Crystal & Space group & Case & Theory & Remark & Result \\
\hline
TiF$_3$-NH$_2$ + HO$_2$⁻ in water, Ti-N cleavage with the O-O bond of HO$_2$⁻ preserved (cluster model of the oxidized surface of a nitride of Ti) & - & 3 additional explicit waters, etchant concentration 1 mol/L, via initial coordination of the entering group to the metal & r2SCAN-D4/SMD//B3LYP-D4 & this method missed its lab check; the metal has fewer neighbors than in many solids, so may react far more easily than its film; the metal may hold too few waters; ωB97M-V's barriers on metals are below measured ones & Gibbs free energy of activation ΔG‡ at 25 °C for the greatest climb from the reactants or any previously reached minimum 31.2 kJ mol⁻¹; log10 k (Eyring, per bond, k in s⁻¹, 25 °C, 1 M etchant) 7.3 \\
a-InGaZnO (In:Ga:Zn = 2:3:1) & - & O atom (bonded to 2 Ga and 1 Zn; 3.95 Å from the defect) at an O vacancy (charge +2; the missing O was bonded to 1 In, 1 Ga and 1 Zn; nearest metals Zn at 1.7 Å, Ga at 1.9 Å, In at 2.3 Å, Ga at 3.5 Å and Ga at 3.8 Å) & LAK on r2SCAN geometries & such values missed their lab check; a learned potential made the glass & oxygen-17 quadrupolar coupling C_Q 4.04 MHz \\
clean α-MoO$_3$(010) surface with an adsorbed Rh_6 cluster & - & lowest-energy structure found, unreacted with the surface & HSE06+D3(BJ)//r2SCAN+rVV10 & the same calculation in r2SCAN+rVV10 missed its lab check; an atom lies within the surface & energy gain per atom on clustering of isolated adatoms (positive if clustering is favourable) 0.25 eV; cluster binding energy per atom with respect to atoms in vacuum (> 0 if bound) 3.15 eV \\
monoclinic HfO$_2$ & P2$_1$/c & complex formed by the N interstitial and a Ti substitutional on Hf, net charge +3 e & r2SCAN & such values missed their lab check & O 1s binding energy shift relative to defect-free bulk in the initial-state approximation (single atom 1.8 Å from the defect centre) 1.19 eV; O 1s binding energy shift relative to defect-free bulk in the initial-state approximation (single atom 2.0 Å from the defect centre) 0.81 eV; initial-state O 1s core-level binding energy shift relative to pristine bulk for an atom 2.1 Å from the defect center (3rd highest value among 3 inequivalent site types at that distance) 0.85 eV; initial-state O 1s core-level shift (ΔBE) from pristine bulk for one atom in the shell 2.1 Å from the defect center, ranked 2nd of the shell's 3 site classes by decreasing value 2.40 eV; initial-state O 1s core-level binding-energy shift relative to the perfect crystal (single atom 2.1 Å from the defect center, highest value among 3 inequivalent sites at that distance) 2.85 eV; O 1s binding energy shift relative to defect-free bulk in the initial-state approximation (single atom 2.3 Å from the defect centre) 2.56 eV \\
sinoite (Si$_2$N$_2$O) & - & Cr substitutional on Si, charge -1, spin 3/2, about C1 symmetry, nucleus: Si with 1 O at 1.64 Å and 3 N at 1.69 to 1.74 Å, 2.99 Å from the atom with the most spin & r2SCAN on HSE06 geometries & - & net spin within the atom's Voronoi cell 0.011 electrons \\
4H-SiC(0001):OH (1 OH per top Si) & - & band of the Si-O stretch of O bonded to Hf and Si (one mode per cell) at the reacting site after the step O-H* + Hf(NMe2)4 → O-Hf(NMe2)3* + HNMe2, slab model with a cell area of 1.0 nm² & rev-vdW-DF2 & an idealized termination; the product may have lower forms & vibrational frequency in the harmonic approximation 968 cm⁻¹ \\
pristine TiN(100) & - & Zn atom (in C2H5Zn; bonded to C, and to 2 Ti of the surface) of the adsorbed product of the step ZnEt2 → ZnEt* + Et*, coverage = 0.86/nm2 & RPBE ΔSCF on r2SCAN+rVV10 geometries & its lab check passed, but had no case like this; its calibration, in a metal, may not carry over; the product may have lower forms & Zn 2p3/2 core-level binding energy relative to E$_F$ (calibrated against one experimental peak) 1021.37 eV \\
interstitial H near Si$_3$N$_4$ on polar Al$_{0.25}$Ga$_{0.75}$N faces & - & 5.8 Å inside Al$_{0.25}$Ga$_{0.75}$N from interface 2, where its N face (000-1) meets Si$_3$N$_4$, charge +1 geometry bonded to 1 N, charge -1 geometry bonded to 3 Al & HSE06 & one site in one model; the H stays a proton, with its electrons on the stack's own atoms; this method missed its lab check & isotropic hyperfine coupling constant A$_{iso}$ of the 69Ga nucleus with the most spin density, charge state 0 2144.7 MHz \\
indium zinc oxide (amorphous, 2 In per 1 Zn) & - & Zn atom (bonded to 4 O; 3.65 Å from the defect) (the lower in coupling of 2 such) at an O vacancy (charge +2; the missing O was bonded to 1 In and 3 Zn; nearest metals Zn at 1.9 Å, Zn at 2.3 Å, Zn at 2.4 Å, In at 2.5 Å and In at 3.3 Å) & HSE06 on r2SCAN geometries & such values missed their lab check; a learned potential made the glass; the sign means little, as η is near 1 & zinc-67 quadrupolar coupling C_Q 14.4 MHz \\
SiH$_3$N(CH$_3$)$_2$* → N(CH$_3$)$_2$* + SiH$_3$* on the (110) face of CsCl-type RuSi, Ru/Si-terminated, with an Si precoverage of 14.4 per nm² & - & periodic surface cell of 0.97 square nanometres & optB88-vdW//rev-vdW-DF2 & the same calculation in rev-vdW-DF2 missed its lab check on clean surfaces' barriers & forward activation barrier from the adsorbed reactant 0.56 eV; transition-state level on the energy profile, with the gas-phase reactant as zero -0.18 eV \\
antipolar orthorhombic (Pbca) ZrO2 with Se on 6.25% of the anion sites & - & Zr$_{32}$O$_{60}$Se$_4$ supercell, zero stress & r2SCAN+rVV10 & - & volume per cation 35.32 Å3 \\
AlH(CH$_3$) on Al/Sc-terminated Al$_3$Sc(111) with 4.3 preadsorbed N(CH$_3$)$_2$ per nm² & - & periodic surface cell of 1.16 square nanometres & rev-vdW-DF2 & the layer rearranges into a higher form than its reference, and a lower one may exist & total net Bader charge summed over the adsorbate atoms 0.84 e; change in work function due to adsorption -0.08 eV; maximum harmonic vibrational wavenumber of the adsorbate 2992 cm⁻¹ \\
Re & P63/mmc & dissolved Mg & r2SCAN & this method missed its lab check on differences between solutes & equilibrium vacancy-mechanism diffusion activation energy Q, measured from its lowest-energy site 4.75 eV \\
CdS & F-43m & sheared along [1-10] on (111), cell otherwise free to relax & r2SCAN & - & volumetric strain at a shear strain of 38.5% -8.0 % \\
slab model of the monoclinic ZrO$_2$ (-111) surface (P21/c, free-standing, 6 cation layers) & - & with 2 H2O taken up on each face, doped with 1 Ge for Zr per 44 Å² cell, dopants in the second cation layer & r2SCAN on r2SCAN+rVV10 geometries & not checked against measurements; sensitive to the arrangement of H & vacuum-level offset of the doped film minus that of the undoped film (dopant-side face relative to the opposite face) 0.01 eV \\
α-Al$_2$O$_3$ & - & complex formed by the H interstitial and a Zn substitutional on Al, charge +2, spin 1, about C1 symmetry, nucleus: O with 3 Al at 1.91 to 2.00 Å, with the most spin & HSE06 & - & isotropic part of the ¹⁷O hyperfine tensor -27.5 MHz; anisotropic ¹⁷O hyperfine coupling constant b (A∥ = a + 2b) -60.8 MHz; e²qQ/h for ¹⁷O -12.7 MHz; η$_{EFG}$ 0.14; net spin within the atom's Voronoi cell 0.804 electrons; l = 0 projected spin population in the atom's PAW sphere 0.013 electrons \\